Simulation summary

compound  symmetry  functional  volume [A^3/atom]
BaAg2ZnIn  Imm2  r²SCAN  25